Crystal, Space group, Method, Remark, Bulk modulus [GPa]
Rb3At2IBr3Cl3, Cm, DFT (PBEsol), -, 10
ScTaO4 (scandium tantalum oxide), I41md, PET-OMAD-S (machine-learned potential), -, 200
Zr2CuP (zirconium copper phosphide), Amm2, DFT (PBEsol), -, 158
ordered Zr0.5Ti0.5GeO4, Immm, r2SCAN meta-GGA, -, 231
In4NAs2Bi, P3m1, PET-MAD-S 1.6 (machine-learned potential), -, 56
YInGaAlN4, Pm, HISS, -, 161
In4GaN5, R-3m, DFT (PBEsol), -, 185
IrPTe, P213, HSE06 hybrid DFT, -, 178
In4AlSb2P3, Cm, PET-OMAD-S (machine-learned potential), -, 56
Ti5MoSb2, P-4m2, PET-OMat-S (machine-learned potential), -, 129
MgBeSn2P2As2, P1, DFT (PBEsol), -, 63
RbBaHgBi intermetallic, F-43m, DFT (PBEsol), -, 23
Mg2HgBN3, P63/mmc, PET-OMat-S (machine-learned potential), doubtful: the cell is unstable against strain in DFT, 93
BaPdAgGa intermetallic, R3m, MACE-MPA-0 (machine-learned potential), -, 42
Ti2WAl9, Fmmm, DFT (PBEsol), -, 127
Ti2Au2InGa3, Fmmm, PET-MAD-S 1.6 (machine-learned potential), -, 101